Simulation summary

amorphous Ga-Zn oxide (Ga:Zn = 1:2), 10 non-hydroxyl O atoms (those within 4 Å of the defect) at interstitial H (charge -1; as a hydroxyl; nearest metals Ga at 2.4 Å, Ga at 2.5 Å, Zn at 2.8 Å, Ga at 2.8 Å and Zn at 3.3 Å) / DFT (r2SCAN) (remark: not checked against measurements; a learned potential made the glass; it may ionize in a larger cell; metals trap two of the electrons, and in HSE06 such forms are almost never as stable as charge +1; includes a lasting rearrangement of the glass; without the cell's charged background, about 0.2 eV higher per unit of positive charge) / mean initial-state chemical shift in O 1s binding energy with respect to the same sites in the defect-free host 0.10 eV
monoclinic zirconium(IV) oxide, defect pair of tantalum replacing zirconium and magnesium replacing zirconium, ground-state structure at each charge state q / DFT (r2SCAN) (remark: not checked against measurements) / charge-state -1 relaxation volume, Fermi level pinned to the valence band edge -2.9 Å^3 / relaxation volume for q = -1, EF at the CBM -3.0 Å^3 / ∂E^f/∂ε_biax, (001) plane, tensile ε > 0, q = -1, EF = VBM 86 meV/% / rate of change of formation energy with axial tensile strain, stress applied along [100] only, charge -1, electron chemical potential at the valence band maximum -19 meV/%
non-crystalline In-Ga oxide of metal composition In:Ga = 1:5, O atom (bonded to 3 Ga; 3.03 Å from the defect) at an O vacancy holding one H (charge +1; as H on metal; the missing O was bonded to 4 Ga; nearest metals Ga at 1.9 Å, Ga at 2.2 Å, Ga at 2.3 Å, Ga at 2.5 Å and Ga at 3.3 Å) / LAK on r2SCAN geometries (remark: such values missed their lab check; a learned potential made the glass) / ¹⁷O quadrupole coupling C_Q (eQV_zz/h) 4.62 MHz
BAs (F-43m), in biaxial tension in (111), equal strains in the plane, free along its normal / HSE06 on r2SCAN geometries (remark: on a coarse k-mesh that may miss the band edges) / Eg at the highest stress reached with r2SCAN 0.06 eV
am-InGaZnO4 with a surface OH concentration of 6.9 per nm², C atom (bonded to 3 H and Pt; one of 3 alike) of intact adsorbed Pt(MeCp)Me3, at a coverage of 0.86/nm² / r2SCAN ΔSCF on r2SCAN+rVV10 geometries (remark: its lab check passed, but had no case like this; one small patch, and a learned potential made the glass; the surface is metastable, as it has a lower form; partly dissociated, with a bond stretched by over 18%; a bond of the surface opens) / binding energy Eb of the carbon 1s level with respect to the vacuum level of the surface without adsorbates (calibrated to one measured line) 288.86 eV
am-HfO2 with a surface OH concentration of 6.7 per nm², surface O atom (bonded to 2 H and Hf; donating an H bond to Cl, donating an H bond to O; 2.8 Å below the adsorbate-free surface's top heavy atom) beside reacted WCl6 (split into Cl5W (on Hf and O) and Cl (on Hf)), at a coverage of 0.84/nm² / r2SCAN+rVV10 (remark: one small patch, and a learned potential made the glass; other products may be lower) / shortest O-H bond distance 0.97 Å / max. O-H bond distance 0.99 Å / bond distance R(O–Hf) 2.37 Å / H···A contact length of the donated hydrogen bond (A = O) 1.85 Å / H···A contact length of the donated hydrogen bond (A = Cl) 2.51 Å
reaction [Rh(H2O)6]³⁺ + C2H2N3⁻ ⇌ [Rh(C2H3N3)(OH)(H2O)4]²⁺ + H2O in aqueous solution, ligand, in any protonation state: 1,2,4-triazole / ωB97M-V/SMD//B3LYP-D4 with 12 explicit outer waters plus a DLPNO-CCSD(T) correction found without them (remark: the same calculation in ωB97M-V/SMD missed its lab check; the method's mean absolute error on like measurements is 2.3 log units) / common logarithm of the equilibrium binding constant at 25 °C 18.9
bixbyite In2O3 (Ia-3), Ir on In's site, S6-symmetric In site, charge +1, 1 unpaired electron / DFT (r2SCAN) / smallest eigenvalue of the on-site force-constant matrix of Ir 27.9 eV/Å² / intermediate principal value of the onsite force-constant tensor Φii of the iridium atom 38.4 eV/Å² / on-site IFC of Ir (stiffest axis) 40.4 eV/Å²
gas-phase dissociative electron attachment e⁻ + Hnacnac → nacnac⁻ + H, parent molecule: N,N'-dimethyl-2,4-pentanediimine (enamine), nacnac: the neutral radical of the N,N'-dimethyl-2,4-pentanediiminato ligand / CCSD(T)//ωB97X-D3(BJ) (remark: not checked against measurements) / minimum energy thermochemically required for the reaction at 0 K 2.10 eV
bare Mo(110), surface Mo atom (bonded to 10 Mo, and to 2 C of the adsorbate; 0.2 Å above the adsorbate-free surface's top heavy atom; one of 2 alike) beside intact adsorbed Cr(CO)6, coverage 0.89 per nm² / r2SCAN on r2SCAN+rVV10 geometries / Q_Bader of Mo (ground state) 0.44 e / Bader charge on Mo in the core-hole state, including the charge of the hole -0.01 e
gaseous Fe(CO)5, name: pentacarbonyliron / PBE0-D3(BJ)//ωB97X-D3(BJ) (remark: not checked against measurements; the double hybrid and the other functionals disagree; another form is lower in this method) / AEA to a weakly bound anionic complex of fragments 0.71 eV
Ni(iPr-amd)2 adsorbed on Ni/Si-terminated NiSi(111) precovered with 7.8 Ni per nm², 1.54 nm² cell, iPr-amd: N,N'-diisopropylacetamidinate / rev-vdW-DF2 (remark: the surface itself rearranges; close to its periodic image, so may depend on the cell's size) / nearest surface Si distance from adsorbate Ni 2.27 Å / shortest bond from adsorbate Ni to surface Ni 2.41 Å / nearest surface Ni distance from adsorbate N 1.96 Å / nearest surface Si distance from adsorbate N 1.85 Å / nearest surface Ni distance from adsorbate H 1.82 Å / maximum C-C bond length within the adsorbate 1.54 Å
the reaction SiH2Cl2* → SiHCl2* + H* on Si-terminated Mo3Si(110) precovered with 5.9 I per nm², 1.35 nm² cell / harmonic transition-state theory on optB88-vdW//rev-vdW-DF2 (remark: the same calculation in rev-vdW-DF2 missed its lab check on clean surfaces' barriers; an adsorbed state may be short-lived) / base-10 logarithm of the forward reaction rate constant in s⁻¹ at 200 °C -0.4 / base-10 logarithm of the forward reaction rate constant in s⁻¹ at 300 °C 1.7 / base-10 logarithm of the forward reaction rate constant in s⁻¹ at 400 °C 3.2 / log10 of the site-normalized backward rate constant in s⁻¹ at unit coverages, 300 °C 12.9
the aqueous cleavage of the Ge-O bond of Ge(OH)-OGeOH (a cluster model of GeO) by HF, 3 further explicit waters, etchant at 1 mol/L, associative path / LC-ωPBE-D3(BJ)/SMD//B3LYP-D4 (remark: this method missed its lab check; no saddle was found, so a constrained structure stands in for it) / ΔG‡(TS1) relative to separated reactants (Ge–F formation + 2 H transfers, 25 °C) 24.7 kJ mol⁻¹ / Gibbs energy of the fourth transition state relative to the separated reactants (Ge-O forms and Ge-O breaks, 25 °C) -7.5 kJ/mol
in-diffusion of P at Si/Ti-terminated C54-TiSi2(131), axes a < b < c, 1.4 P atoms/nm², from its most stable site up to 2.15 Å deep to that 2.15 to 4.3 Å deep / RPBE on rescaled rev-vdW-DF2 geometries (remark: not checked against measurements; a host atom moved far off its site; metastable, as a structure with a displaced host atom lies over 1 eV lower; the saddle leads to a state with a displaced host atom; not the effective barrier, as the route passes a lower minimum that would trap the atom) / saddle-point energy relative to the initial site, ZPE not included 0.41 eV
aluminium antimonide (AlSb) (F-43m), vacant Sb site at the Sb-core 30° Shockley partial dislocation, Burgers vector 1/6⟨112⟩, line along ⟨110⟩, glide plane (111), core structure: glide set, with its core atoms paired along the line, one defect per 17.5 Å of line / HSE06 on r2SCAN geometries (remark: not checked against measurements) / equilibrium charge state q at the dislocation core for EF = E_VBM + Eg/2 -1 e / stable q (bulk site, EF − EV = Eg/2) -1 e / +3/+1 charge-state transition energy in the bulk crystal, away from the dislocation, referenced to the bulk valence band edge 0.14 eV / +1/-1 charge-state transition energy in the bulk crystal, away from the dislocation, referenced to the bulk valence band edge 0.70 eV / -1/-3 charge-state transition energy in the bulk crystal, away from the dislocation, referenced to the bulk valence band edge 1.17 eV
otherwise uncovered (110) surface of AlAs, reaction C2H5* + H* → C2H6(g) (recombinative desorption) at two bonded surface atoms (Al-C2H5 and As-H), 1.36 nm² surface cell / rev-vdW-DF2//r2SCAN+rVV10 (remark: not checked against measurements) / ΔE_rxn (separated products) -0.06 eV / ΔE_rxn (adsorbed products, before desorption) -0.32 eV / energy required to desorb the gaseous product 0.26 eV
near-interface interstitial H atom in the Al2O3-on-Al0.25Ga0.75N(0001) stack, 2.4 Å into the Al0.25Ga0.75N from interface 2, the N face, (000-1), of Al0.25Ga0.75N against Al2O3, bonded to 1 N at charge +1, bonded to 2 Al + 1 Ga at charge -1 / DFT (r2SCAN) (remark: one site in one model; the same calculation in HSE06 missed its lab check) / defect transition level (+1/-1) above EV of Al0.25Ga0.75N 2.64 eV
gas-phase ion-pair formation e⁻ + CrO2Et2 → Cr(O)Et2⁺ (rearranged) + O⁻ + e⁻ / PBE0-D3(BJ)//ωB97X-D3(BJ) (remark: not checked against measurements; the double hybrid and the other functionals disagree) / minimum energy thermochemically required for the reaction at 0 K 10.75 eV
Co(0001) with adsorbed SiCl3CH3 / detailed balance with unit sticking on r2SCAN+rVV10//rev-vdW-DF2 (remark: the same calculation in rev-vdW-DF2 missed its lab check on binding energies) / base-10 logarithm of the desorption rate constant in s⁻¹ at 200 °C 10.2 / base-10 logarithm of the desorption rate constant in s⁻¹ at 300 °C 11.1 / base-10 logarithm of the desorption rate constant in s⁻¹ at 400 °C 11.8
RuAl (Pm-3m), dissolved Bi, rich limits set by the pure elements or spontaneous vacancies, ignoring other compounds / PBEsol on r2SCAN geometries (remark: the same calculation in r2SCAN missed its lab check; this route is in doubt) / equilibrium activation energy for diffusion by the Al vacancy mechanism, relative to its most stable site (Ru-rich limit) 5.43 eV / equilibrium activation energy Q for diffusion via Al vacancies in the Al-rich limit, measured from its lowest-energy site 8.06 eV
ReAl6 (Cmcm), 0.2 atomic percent excess rhenium / r2SCAN + dilute-defect thermodynamics (remark: this method missed its lab check on diffusion in compounds) / apparent activation energy for diffusion parallel to c by the Al vacancy mechanism at 300 °C, formation and migration energies combined 1.47 eV / Ea,eff for Al_i-mediated diffusion along [001] at 300 °C (formation + migration) 2.06 eV
SiC (F-43m), interstitial Na at the C core of the 30° Shockley partial, Burgers vector 1/6⟨112⟩, line along ⟨110⟩, glide plane (111), core structure: glide set, with its core atoms paired along the line, one defect per 12.3 Å of line / DFT (r2SCAN) / nearest-neighbor distance of Na at the dislocation core, charge state +1 2.27 Å / Löwdin atomic charge of Na at the dislocation core (defect charge state +1) 0.82 e / distance of the lowest-energy site from the dislocation core centre, charge state +1 0.4 Å / excess Voronoi volume of its most stable site in the clean dislocation core, for charge state +1 3.7 %
AsH3 adsorbed on Ge(100)-(2×1), with one OH and one H on each dimer, and every OH on the same side of the row, coverage 0.78 per nm², intact / HSE06-D3//r2SCAN+rVV10 (remark: not checked against measurements) / ΔE_ads (negative means binding) -0.39 eV
surface reaction WCl6* → WCl5* + Cl* on silicon-terminated tetragonal WSi2(112) precovered with 3.2 N(CH3)2/nm², surface cell area 1.24 nm² / harmonic transition-state theory on rev-vdW-DF2 (remark: this method missed its lab check on clean surfaces' barriers; it may split as it lands; may be too fast, as any rise to the separated fragments isn't counted) / base-10 logarithm of the forward reaction rate constant in s⁻¹ at 200 °C 11.6 / base-10 logarithm of the forward reaction rate constant in s⁻¹ at 300 °C 11.8 / base-10 logarithm of the forward reaction rate constant in s⁻¹ at 400 °C 11.9
N dangling bond (backed by two Si) with added CH3 near the interface of nitrided SiO2 on Si(001), distance from interface 2 into the amorphous SiO2: 2.0 Å / HISS (remark: one site in one model; shallow levels aren't counted; a lower structure may be missing) / stable charge state throughout the Si band gap 0.00 e
the gas-phase ligand exchange Ir(CH3)3F3 + Al(CH3)3 → Ir(CH3)4F2 + Al(CH3)2F / PBE0-D3(BJ)//ωB97X-D3(BJ) (remark: not checked against measurements; strong spin-orbit coupling is left out) / ΔrH(298 K) -155.7 kJ mol⁻¹
hafnium zirconate (HfZrO4) (Pc), defect pair of yttrium replacing zirconium and lanthanum replacing zirconium, alloy with ordered site occupancies, energetically preferred defect structure taken separately for each charge / DD-r2SCAN (remark: the pair may not be bound; not checked against measurements) / minimum principal component of the elastic dipole tensor, charge state -2, Fermi level at the valence band maximum (positive for expansion) 21.4 eV / P2 (principal elastic dipole components ordered P1 ≤ P2 ≤ P3, positive = expansive), q = -2, EF = E_VBM 33.6 eV / largest principal value of the elastic dipole tensor in charge state -2 with the Fermi level at the VBM (positive for lattice expansion) 36.8 eV
the intermediate in the aqueous cleavage of the Si-O bond of Si(OH)2F-OSi(OH)3 (a cluster model of SiO2) by HF2⁻, 6 further explicit waters, etchant at 1 mol/L, associative path; at this point: adduct / ωB97M-V/SMD//B3LYP-D4 / WBI(Si–O_leaving) 0.67 / IAO partial charge of the central Si 1.94 e / IAO atomic charge on the departing O atom -1.03 e
bare β-Si3N4(0001), C atom (in C5H5; bonded to H and 2 C; one of 4 alike) of reacted MgCp2 (split into C5H5Mg (on N and Si) and C5H5 (on Si)), coverage 0.67 per nm² / r2SCAN on r2SCAN+rVV10 geometries (remark: the surface is metastable, as it has a lower form; other products may be lower) / Q_Bader of C (ground state) -0.17 e / Bader charge on C in the core-hole state, including the charge of the hole -1.25 e / Bader electron gain ΔN of the adsorbate in response to core ionization (overestimates the transferred charge) 0.21 / initial-state ΔBE(C 1s) range across like atoms (max − min) 0.26 eV
near-interface Si-O bond in HfO2/SiO2 on Si(110), 1.0 Å into the amorphous SiO2 from interface 1, the upper (110) face of Si against SiO2, total charge 0, reaction: among the atoms of Si-O + H2O, a step that breaks O-H and forms O-H, O-Hf and Si-O / DFT (r2SCAN) (remark: one path at one site in one model; may include a change elsewhere in the stack; not checked against measurements) / IS energy referenced to the separated reactants, neutral site and gas-phase H2O 0.20 eV / energy of the final state with respect to the neutral site plus free H2O 0.54 eV
a-HfO2 on a-In2O3, Hf atom (bonded to 6 O at 2.02 to 2.26 Å; 3.1 Å from the defect's centre; 3.6 Å into the amorphous HfO2 from the interface) at an O vacancy with added S (charge +6; 2.2 Å into the amorphous HfO2 from the interface) in a stack / r2SCAN ΔSCF on HSE06 geometries (remark: atoms' shifts narrowly missed their lab check; one small model of the interface; includes a wider rearrangement of the stack; the frozen core made Hf's shifts 21% too large in test molecules) / XPS binding-energy shift of Hf 4f from the same atom's defect-free value 1.12 eV